DFT results

Task: estimate the RPBE//rev-vdW-DF2 result for an adlayer of CO on Si-terminated MnP-type RhSi(011) (axes b < a < c) (1.58 nm² cell) (remark: not checked against measurements; at best metastable in rev-vdW-DF2).
Answer: mean adsorption energy per adsorbate (negative if bound) (12.6 per nm²) -0.17 eV

Q: What does harmonic transition-state theory on RPBE//rev-vdW-DF2 give for *CH3C(CH2)CH3 → *CH3C(CH)CH3 + *H on Al3Ti(110) (Al-terminated) (remark: the surface itself rearranges; the reactant is unbound in this method, so this means little)?
A: The log10 of the forward rate constant in s⁻¹ (200 °C) is -3.8, the log10 of the forward rate constant in s⁻¹ (300 °C) is -1.2 and the log10 of the forward rate constant in s⁻¹ (400 °C) is 0.6.

Q: What does rev-vdW-DF2//r²SCAN+rVV10 give for the reaction H* + H* → H2(g) (recombinative desorption; both atoms leave one Ge atom) with both atoms from the first of two neighbouring top atoms that aren't dimerised (GeH-H and GeH-H) on H-covered Ge(001)-2×1, strained by −1.5% in its plane (2.48 nm² supercell) (remark: r2SCAN+rVV10 missed its lab check on barriers)?
A: The activation barrier is 1.49 eV and the reverse barrier (from the adsorbed products) is 0.75 eV.

Q: What does HSE give for an N dangling bond (backed by three Ga) near the interface of Al2SiO5 on GaN(0001) (1.1 Å into the GaN from interface 2, the N face, (000-1), of GaN against Al2SiO5, total charge +1, reaction: among the atoms of N-H + H on an anion, a step that breaks N-H, Al-O, O-H, O-Al, Al-O and Al-O and forms N-H, Al-O, O-Al, Al-O, O-Al and O-H) (remark: one path at one site in one model; an end point may not be fully relaxed; the path dips below its start; not checked against measurements)?
A: The reaction energy (final less initial state) is -1.98 eV.